First-principles data

| formula | space group | system | method | result |
|---|---|---|---|---|
| AuInGa4Se8 | F-43m | cell parameters taken from AuInCr4Se8 | DFT-PBEsol | nearest-neighbor distance averaged over all atoms 2.502 angstrom; mean Ga-site bond distance (CN = 6) 2.544 angstrom |
| Mg8S7Se | P3m1 | +1% [0001] uniaxial strain, lateral dimensions fixed | DFT-PBEsol | nearest-neighbor distance averaged over all atoms 2.463 angstrom; shortest S–X distance (X in the first shell) 2.453 angstrom; first-shell S bond distance (max.) 2.462 angstrom |
| ZrSi3C4 | Pmm2 | cell parameters taken from GeSi3C4 | rev-vdW-DF2 | nearest-neighbor distance averaged over all atoms 1.691 angstrom; mean Zr-site bond distance (CN = 3) 1.967 angstrom |
| Hf2Ta | P3m1 | cell parameters taken from Ti2Ta | DFT-PBEsol | nearest-neighbor distance averaged over all atoms 2.762 angstrom; Hf-site bond distance averaged over the first neighbor shell 2.967 angstrom |
| rock-salt scandium nitride | Fm-3m | +2.25% shear, axes [001] and [110] | DFT-PBE | nearest-neighbor distance averaged over all atoms 2.259 angstrom; shortest N–X distance (X in the first shell) 2.259 angstrom; first-shell N bond distance (max.) 2.259 angstrom |
| NaZnAs | P4/nmm | cell parameters taken from NaZnSb | DFT-PBEsol | nearest-neighbor distance averaged over all atoms 2.857 angstrom; mean As-site bond distance (CN = 4) 2.646 angstrom |
| CdSn3O4 | Pm-3m | cell parameters taken from CdNi3O4 | DFT-PBEsol | nearest-neighbor distance averaged over all atoms 2.166 angstrom; mean Sn-site bond distance (CN = 6) 2.166 angstrom |
| Sr2LaNbO6 | Pmm2 | +3% biaxial strain in (001), no Poisson relaxation | DFT-PBEsol | nearest-neighbor distance averaged over all atoms 2.099 angstrom; shortest O–X distance (X in the first shell) 1.810 angstrom; first-shell O bond distance (max.) 2.377 angstrom |